{"compound": "HF (one molecule) on free-standing h-BN monolayer with a mono-H-terminated 13-atom pore (the three rings about one B, 9 rim atoms)", "method": "r2SCAN+rVV10", "remark": "r2SCAN+rVV10 missed its lab check on the few such cases measured", "energy of physisorption (negative if energetically favourable) [eV]": -0.320, "penetration barrier relative to the physisorption minimum [eV]": 0.139}